* MnFe6In3GaTiO18 in P3, (0001) surface plane: r2SCAN+U (remark: may be polar) specific surface energy 1.2 J/m^2
* KTlHg2Te4 in I-42m, (101) surface plane: r2SCAN+rVV10 (remark: perhaps lowered by a distortion) specific surface energy 0.1 J/m^2
* MnRu3 in Pm-3m, j: 0.58, double counting: fixed, bands: pbesol, kelvin: 600: PBEsol+DMFT at 600 K with J = 0.58 eV and a fixed double counting, paramagnetic band gap of the paramagnetic state from DMFT 0.0 eV, DMFT mass enhancement 1.70, DMFT electronic specific heat coefficient per formula unit 23.6 mJ/(mol K²), largest dynamically screened local magnetic moment along a single axis in the paramagnetic phase (DMFT) 1.03 μ_B, largest equal-time local moment along one axis in DMFT 2.25 μ_B
* NaMgScWO6 in R3: r2SCAN formation energy with respect to competing phases 37 meV/atom, cohesive energy of the solid 6.02 eV per atom
* Sb2S in P-3m1: r2SCAN+D4 crystal density 5.52 g/cm^3, formation energy with respect to competing phases 69 meV/atom, D(EF) 0.04 per eV per atom
* Fe4Al2O9 in P-3c1: r2SCAN largest local moment 3.74 μ_B, Js 0.00 T, energetic preference for ferromagnetism over the lowest-lying alternative ordering -301 meV per magnetic atom
* Cr2NbO6 in P42/mnm: r2SCAN+U volume per atom 10 A^3/atom
* FeRu in P63/mmc: r2SCAN largest local moment 2.90 μ_B, Js 0.00 T, spin polarization ratio at the Fermi energy (absolute value) 0.00 %, energetic preference for ferromagnetism over the lowest-lying alternative ordering -89 meV per magnetic atom
* Li2Mn2Te3 in P-3m1: r2SCAN+rVV10 K0 23 GPa
* SrGaS3 in P21/c: r2SCAN calculated E_gap 1.7 eV
* La2NbO5 in C2/m, ISPIN = 1: r2SCAN crystal density 6.00 g/cm^3, cohesive energy of the solid 6.98 eV per atom, D(EF) 0.103 per eV per atom
* Ga2SiS5 in P42/m: r2SCAN+rVV10 crystal density 3.15 g/cm^3, formation energy with respect to competing phases 18 meV/atom, cohesive energy of the solid 4.06 eV per atom
* MnAlSi in P4/nmm, double counting: fixed, bands: pbesol, kelvin: 600: PBEsol+DMFT at 600 K with a fixed double counting, paramagnetic band gap of the paramagnetic state from DMFT 0.3 eV, long-lived local magnetic moment (DMFT) 0.02 μ_B, largest equal-time local moment along one axis in DMFT 1.74 μ_B
* Na2CuO2 in Immm: r2SCAN+U energy gain ΔE of the spin-spiral (SS) state vs. the lowest collinear state 0.5 meV per magnetic atom, twist rate of the spin spiral 346 ° per nm, spin-spiral period 10 Å, canting angle from collinear alignment of the spin spiral's closest spins that rotate relative to each other 78 deg
* Sr2B in I4/mmm: r2SCAN (remark: the magnetic order is undecided) magnetization M 0.1 μB per atom
* CdSnAs2 in R-3m, (01-12) surface plane: r2SCAN+rVV10 E_vac − EF 5.2 eV
* CuInAlTe4 in C2221: r2SCAN+rVV10 calculated minimum direct energy gap 0.37 eV
* AlHfVO6 in P21/c: r2SCAN crystal density 6.68 g/cm^3, formation energy with respect to competing phases 81 meV/atom, cohesive energy of the solid 6.61 eV per atom
* SrI2 in P42/mnm: diffusion Monte Carlo on cohesion (with LDA's fixed nodes, against r2SCAN) DMC correction to the cohesive energy 0.09 eV per atom
* Cd3MnFe7GaS16 in C2: r2SCAN K0 36 GPa
* Pd3Si2S6 in R-3m: a learned potential, on a structure that the potential relaxed and DFT didn't MLIP-relaxed volume (no DFT relaxation) 25.73 A^3/atom, formation energy from a machine-learning potential on its own relaxed structure without DFT relaxation -0.467 eV per atom, MLP-predicted formation energy with respect to competing phases for a structure relaxed by the MLP only, without DFT 163 meV/atom
* ZnSb2 in P-3m1: r2SCAN+D4 shear modulus G 16 GPa, Young's modulus 43 GPa
* Fe2W2O9 in R-3c: r2SCAN+U largest local moment 3.99 μ_B, Js 0.00 T, energetic preference for ferromagnetism over the lowest-lying alternative ordering -7 meV per magnetic atom
* Zn5O4 in P3m1: r2SCAN volume per atom 13 A^3/atom
* CsMg(BF4)3 in R-3, (0001) surface plane: r2SCAN specific surface energy 0.1 J/m^2
* ZrW2O7 in Pc: r2SCAN+rVV10 crystal density 8.01 g/cm^3, formation energy with respect to competing phases 44 meV/atom, cohesive energy of the solid 6.96 eV per atom, D(EF) 0.11 per eV per atom
* TaAs in P63/mmc: r2SCAN magnetization M 0.0 μB per atom
* AuSb2Xe2F12 in P-1: a test of r2SCAN+rVV10's magnetic order (no splitting calculated) mean AM spin splitting at the HSE06 level 0.000 eV
* Ga2Te3 in P21/c: r2SCAN crystal density 5.00 g/cm^3, cohesive energy of the solid 2.89 eV per atom [expt.: Ga2Te3 (F-43m): cohesive energy 3.04 eV per atom (heats of formation); Ga2Te3 (zinc blende, F-43m): density 5.57 g/cm³]
* BaCoN in Cmcm: PBEsol formation energy from the elements -0.5 eV per atom
* Cu3Zn2O5 in P2: r2SCAN crystal density 5.94 g/cm^3, formation energy with respect to competing phases 38 meV/atom, cohesive energy of the solid 3.96 eV per atom
* MgAl4V3B4O16 in P21/m: r2SCAN+U formation energy from the elements -2.9 eV per atom